hexagonal PuAl3 (P63/mmc): calculated and measured properties

Density
- lab: 6.894 g/cm³ (hexagonal, form stable below 1188 K, X-ray density)
- calculated, DFT (r2SCAN): 7.01 g/cm³

Formation energy
- lab: -35.4 kcal/mol, or -0.384 eV/atom (formation enthalpy, 298 K)
- calculated, DFT (r2SCAN): -0.375 eV/atom